Formula & Space group & Functional & Net moment [μB/atom] \\
\hline
YCa$_4$AsS$_4$ & No. 71 & r2SCAN+rVV10 & 0.00 \\
MgLi$_3$GeP$_3$ & No. 20 & r²SCAN & 0.00 \\